Simulation summary

[CaF(OH)(H₂O)₆](aq), distorted square antiprismatic, singlet by ωB97M-V/SMD//B3LYP-D4 with no outer waters -> Wiberg index W_Ca–F 0.06, calcium–hydroxo Wiberg bond order (WBO) 0.06, lowest Ca–OH2 Wiberg bond index 0.04, maximum Ca–OH₂ Wiberg bond index 0.06